Calculated properties

When the elementary step Al(CH3)2* + RuCl4* → Al(CH3)2Cl* + RuCl3* on Al-terminated RuAl(100) is calculated with harmonic transition-state theory on optB88-vdW//rev-vdW-DF2 (remark: the same calculation in rev-vdW-DF2 missed its lab check on barriers; a bond is so stretched that an adsorbate may be little more than its pieces), the log10(k_rev/s⁻¹) at 300 °C, per site at unit coverages is 4.5.
When the iron–gold neutral-atom pair in isolation (lowest electronic state found, head-on collision, vs. center-of-mass energy) is calculated with scalar-relativistic CCSD(T) (remark: not checked against measurements), the minimum internuclear distance at a collision energy of 1 eV is 1.889 Å, the minimum internuclear distance at a collision energy of 3 eV is 1.790 Å, the minimum internuclear distance at a collision energy of 10 eV is 1.605 Å, the minimum internuclear distance at a collision energy of 30 eV is 1.378 Å and the minimum internuclear distance at a collision energy of 100 eV is 1.101 Å.
When (benzene)(1,3-cyclohexadiene)ruthenium adsorbed on amorphous Al2O3 with 7.2×10¹⁴ OH/cm² (at a gas pressure of 10 Pa, in a 1.11 nm² simulation cell) is calculated with transition-state theory on optB88-vdW//r2SCAN+rVV10 (remark: not checked against measurements; includes a surface proton's move; one patch of a glass that a learned potential made; the slab has a lower form), the lg θeq for molecular adsorption at 250 °C, with no reactions considered is -3.9.
We ran HSE on V_O defect in the interface region of a-ZrO2 on a-Al2O3 (distance to interface 2 = 0.3 Å, in a-Al2O3, nearest neighbors 1 × Al, 2 × Zr) (remark: one site in one model; the defect moves or rebonds away from this site; not converged with the cell's size; a lower structure may be missing; this method missed its lab check) and found that its trap energy ET − EV for the +2/0 transition, with respect to the a-ZrO2 valence band is 4.60 eV, its trap level (+2/0) below EC of a-ZrO2 is 0.47 eV, its trap energy ET − EV for the +2/0 transition, with respect to the a-Al2O3 valence band is 4.21 eV and its trap level (+2/0) below EC of a-Al2O3 is 1.23 eV.
When the reaction AlEt3 → AlEt2* + Et* (AlEt3 = triethylaluminium) on bare W(110) (1.13 nm² cell) is calculated with optB88-vdW//r2SCAN+rVV10 (remark: r2SCAN+rVV10 missed its lab check on barriers; a lower path may exist; a lower, reacted state exists; the saddle may be that of another motion), the activation barrier from the adsorbed state is -0.03 eV.
We ran HSE06 ΔSCF on r2SCAN geometries on a random atom in amorphous In-Ga-Zn oxide (In:Ga:Zn = 1:3:2) (defect-free) (remark: not checked against measurements; a learned potential made the glass) and found that its ΔBE(O 1s) relative to the O mean in the defect-free film (max of 48 sites) is 0.97 eV, its O 1s ΔBE spread (1σ over 48 sites) is 0.44 eV, its average O 1s BE shift for the 12 sites with 2 Ga and 1 Zn nearest neighbors (vs. the O mean in the defect-free film) is 0.20 eV, its site-averaged O 1s CLS in 3-fold gallium coordination (6 sites, site BE minus mean O BE in the defect-free film) is 0.46 eV, its average O 1s BE shift for the 3 sites with 2 In and 1 Ga nearest neighbors (vs. the O mean in the defect-free film) is -0.52 eV and its average O 1s BE shift for the 6 sites with 1 In and 2 Ga nearest neighbors (vs. the O mean in the defect-free film) is 0.12 eV.
We ran scalar-relativistic CCSD(T) on the chromium–tellurium neutral-atom pair in isolation (lowest-energy state found, with respect to the isolated atoms) (remark: not checked against measurements) and found that its V(r = 1 Å) is 172.1 eV, its V(r = 1.1 Å) is 113.0 eV, its V(r = 1.2 Å) is 73.96 eV, its V(r = 1.3 Å) is 48.16 eV, its V(r = 1.4 Å) is 31.48 eV and its V(r = 1.5 Å) is 20.56 eV.
We ran scalar-relativistic r2SCAN on the strontium–lead neutral-atom pair in isolation (positive sign corresponds to δ+ on Pb, lowest electronic state obtained) and found that its dipole moment at a separation of 0.8 Å is -5.64 D, its dipole moment at a separation of 0.9 Å is -5.72 D, its dipole moment at a separation of 1 Å is -6.19 D, its dipole moment at a separation of 1.1 Å is -6.82 D, its dipole moment at a separation of 1.2 Å is -7.40 D and its dipole moment at a separation of 1.3 Å is -7.83 D.
When the reaction O-H* + HfCl4 → O-HfCl3* + HCl at a full inhibitor layer of butanoic acid (bound by nPrCOOH + OH* → C4H7O2* + H2O; 3.4 per nm²), less one molecule per cell, on amorphous SiO2 with 4.1×10¹⁴ OH/cm² (1.45 nm² supercell) is calculated with HSE06-D3(BJ)//r2SCAN+rVV10 (remark: not checked against measurements; one patch of a glass that a learned potential made; the separated products may be too high; the slab has a lower form), the reaction energy from the separated reactants to the separated products is -0.70 eV.
When the point defect Co_{C} in NbC (space group Fm-3m, No. 225) is calculated with RPBE on r2SCAN geometries (remark: not checked against measurements; the ideal crystal is unstable in this method), the heat of solution of cobalt (references: bulk Co, diamond-phase carbon) is 2.51 eV.
We ran RPBE on a lone Ir atom adsorbed on Cu(100) with both in-plane lattice constants expanded by 3% (remark: not checked against measurements) and found that its adatom migration barrier for hopping in the most favorable direction is 1.152 eV and its exchange diffusion barrier with a surface atom is 0.332 eV.
We ran harmonic transition-state theory on RPBE//rev-vdW-DF2 on the reaction MoO(PhEt)* → MoO* + PhEt* on Mo(321) (PhEt: ethylbenzene) and found that its log10 k_fwd (s⁻¹) at 200 °C is 6.6, its log10 k_fwd (s⁻¹) at 300 °C is 7.7, its log10 k_fwd (s⁻¹) at 400 °C is 8.4 and its log10(k_rev/s⁻¹) at 300 °C, per site at unit coverages is 6.3.
When the removal of one surface atom as H2O(g) on initially bare a-HfO2 with 7.5 HBr adsorbed per nm² (1.20 nm² surface cell) is calculated with r2SCAN+rVV10 (remark: not checked against measurements; a rebuilt layer, which a real surface needn't reach; an upper bound; one patch of a glass that a learned potential made), the lowest removal energy found among the sites, with any ligands supplied by the surface is 1.46 eV.
When the reaction [C6H5N]H* + Hf(NMe2)4 → [C6H5N]Hf(NMe2)3* + HNMe2 (Hf(NMe2)4 = tetrakis(dimethylamido)hafnium) at a full inhibitor layer of aniline (bound by aniline → C6H6N* + ½ H2; 1.9 per nm²) on clean (0001) surface of ruthenium (1.57 nm² supercell) is calculated with r2SCAN+rVV10 (remark: not checked against measurements), the ΔETS (vs. separated reactants) is -0.54 eV, the activation barrier from the adsorbed state is 0.61 eV, the reaction energy from the separated reactants to the adsorbed products is -1.61 eV and the reaction energy from the separated reactants to the separated products is -1.02 eV.
When a Ga atom (bonded to 4 O at 1.82 to 1.86 Å) in low-density non-crystalline InGaZnO4 (mass density 4.75 g/cm³) (defect-free, melt-quenched sample 8) is calculated with LAK on r2SCAN geometries (remark: such values missed their lab check; a learned potential made the glass), the ⁷¹Ga quadrupole coupling constant (C_Q) is -8.6 MHz.
When the zirconium–iodine neutral-atom pair in isolation (lowest-energy state found, with respect to the isolated atoms) is calculated with scalar-relativistic Hartree-Fock (remark: not checked against measurements), the V(r = 2.4 Å) is -1.747 eV.
When oxygen vacancy (V_O) in amorphous indium gallium zinc oxide with In:Ga:Zn = 2:1:3 (sample #6, 162 atoms) is calculated with HSE06 (relaxed in HSE06) (remark: a learned potential made the glass; not checked against measurements; the RPA puts such levels lower in energy), the defect level +2/0 below EC (positive = below the CBM), with each charge state at its minimum-energy site is -0.41 eV.
We ran r²SCAN on the point defect Pb_{Si} in sinoite (Si2ON2) and found that its nearest-neighbour Pb–O distance, charge state +1 is 1.98 Å, its Δr(Pb) from the lattice site, q = +1 is 0.43 Å, its nearest-neighbour Pb–O distance, charge state 0 is 2.00 Å, its Δr(Pb) from the lattice site, q = 0 is 0.23 Å, its nearest-neighbour Pb–O distance, charge state -2 is 2.13 Å and its Δr(Pb) from the lattice site, q = -2 is 1.66 Å.
We ran ωB97M-V/SMD//B3LYP-D4 with 12 explicit outer waters on aqueous [PtCl2(OH)4]²⁻ (octahedral, singlet) and found that its net intrinsic atomic orbital charge of the outer-sphere water molecules is -0.56 e.
When the gas-phase reaction Al(dmap)I2 → Al(dmap)I + I (dmap: 1-dimethylamino-2-propoxide) is calculated with PBE0-D3(BJ) (remark: not checked against measurements), the enthalpy change for the reaction at 298 K is 358.2 kJ/mol and the reaction entropy at 298 K and 1 bar is 141 J/(mol K).
When the gas-phase dissociative ionization e⁻ + AlH(nBu) → Al(nBu) + H⁺ + 2 e⁻ is calculated with ωB97M-V//ωB97X-D3(BJ) (remark: not checked against measurements), the 0 K thermochemical limit for the reaction is 15.36 eV.
When wz-AlN:Ca,Ta with 4.17% Ca and 2.08% Ta as percentages of all cation sites (zero external stress, random alloy modelled by one Al45Ca2TaN48 SQS) is calculated with r²SCAN, the basal-plane static dielectric constant at fixed strain is 8.18 and the low-frequency dielectric constant for E ∥ c, clamped cell is 9.83.
We ran GGA-PBEsol on interstitial N in C (space group Fd-3m) (charge -1) (remark: from a small supercell, whose images affect the defect strongly) and found that its minimum nitrogen–carbon separation r_min is 1.27 Å, its bond-stretching force constant k between N and its nearest C neighbor is 63.8 eV/Å², its N–C distance (2nd to 3rd nearest C atoms) is 1.37 Å and its bond-stretching force constant between nitrogen and each of its 2nd to 3rd closest carbon atoms is 31.5 eV/Å².
When gaseous GaH2(OtBu) is calculated with PBE0-D3(BJ), the dipole moment is 1.12 D, the E_HOMO is -7.75 eV, the theoretical H-L gap is 6.57 eV, the zero point energy is 365.4 kJ/mol, the S°(298 K) is 379 J/(mol K) and the harmonic wavenumber of the strongest infrared band is 733 cm-1.
When the point defect B_{W} in WO3 (space group P21/c, No. 14) (growth conditions chosen to minimise the dopant's formation energy, chemical potentials of -4.7 eV (B) and -5.96 eV (W) referenced to the elements) is calculated with r2SCAN with HSE06 band edges (remark: not checked against measurements), the formation energy (charge +3, Fermi level at VBM) is 0.53 eV, the formation energy (charge +2, Fermi level at VBM) is 1.20 eV, the formation energy (charge 0, Fermi level at VBM) is 4.82 eV, the formation energy (charge -1, Fermi level at VBM) is 7.01 eV, the formation energy (charge -2, Fermi level at VBM) is 8.62 eV and the formation energy (charge -3, Fermi level at VBM) is 10.02 eV.
When MoNF2 adsorbed on the Mo/N-terminated (001) surface of β-Mo2N is calculated with rev-vdW-DF2, the nearest-neighbor distance from adsorbate Mo to surface Mo is 2.73 Å, the shortest interfacial F–Mo bond, adsorbate F to surface Mo is 2.14 Å, the shortest interfacial N–Mo bond, adsorbate N to surface Mo is 2.03 Å, the length of the Mo–F bond in the adsorbed state is 2.03 Å and the length of the Mo–N bond in the adsorbed state is 1.73 Å.
We ran r²SCAN on the Ni vacancy on Ni-terminated δ-Ni2Si(100) (without reconstruction, thermodynamically most stable termination) (remark: this method missed its lab check on pure metals' adatoms; a lower path may exist) and found that its hopping barrier across [010] is 2.04 eV and its ΔEf + ΔEm for diffusive transport perpendicular to [010], stoichiometric crystal at 300 °C is 2.20 eV.
When the gas-phase dissociation TiCpH3 → TiH3 + Cp is calculated with CCSD(T)//ωB97X-D3(BJ) (remark: not checked against measurements; some of this molecule's thresholds have a large triples correction), the bond strength (BDE, 0 K) is 4.27 eV.
We ran ωB97M-V//ωB97X-D3(BJ) on gaseous SnF3I (name: trifluoroiodotin) and found that its I 5p character of the orbital vacated on vertical ionization is 95 % and its √⟨r²⟩ of the orbital emptied upon vertical ionization is 1.5 Å.
When the second transition state in the aqueous cleavage of the Si-N bond of Si(OH)2-NH in the ring Si(OH)2NH(SiH2NH)3 (a cluster model of silicon nitride) by water (helped by H3PO4) (3 further explicit waters, etchant at 1 mol/L, associative path; at this point: H transfer) is calculated with B3LYP-D4/C-PCM, the internuclear distance of the scissile Si–N bond to the leaving group is 2.020 Å and the magnitude of the imaginary wavenumber is 472 cm-1.
When the gas-phase reaction Ge(guan)2 → Ge(guan) + guan (guan: N,N'-diisopropyl-2-dimethylamidoguanidinato) is calculated with ωB97M-V//PBE0-D3(BJ) (remark: not checked against measurements), the BDE at 298 K is 294.6 kJ/mol, the reaction free energy at 298 K and 1 bar is 226 kJ/mol, the reaction free energy at 500 K and 1 bar is 179 kJ/mol and the reaction free energy at 700 K and 1 bar is 132 kJ/mol.
When the reaction SH* → S* + H* (decomposition of an adsorbed fragment; the group's H moves to a surface Si atom that is two bonds from its site, and its S atom bonds to a surface Si atom that is two bonds from its site) at the two atoms of one dimer (Si-SH and Si-H) on otherwise clean Si(001)-2×1 (2.36 nm² cell) is calculated with transition-state theory on HSE06-D3(BJ)//r2SCAN+rVV10 (remark: r2SCAN+rVV10 missed its lab check on barriers; a spin crossing wasn't calculated; its electronic state is in doubt), the lg(k/s⁻¹), path start → TS, at 400 °C is 6.2, the lg(k/s⁻¹), path start → TS, at 600 °C is 7.6, the lg(k/s⁻¹), path start → TS, at 800 °C is 8.5 and the lg(k/s⁻¹), path start → TS, at 1000 °C is 9.1.